Calculated properties

Formula & Symmetry & Case & Theory & Energy relative to the rocksalt structure [meV/atom] \\
\hline
wurtzite lithium chloride & - & - & PET-OMat-S (machine-learned potential) & -24.59 \\
niobium carbide & P-6m2 & - & RPA@r2SCAN & 445.3 \\
rock-salt HgO & Fm-3m & started as I4/mmm & MACE-MPA-0 (machine-learned potential) & 0.00 \\
yttrium monosulfide & P63/mmc & starting prototype: NiAs & PET-OMat-S (machine-learned potential) & 111.0 \\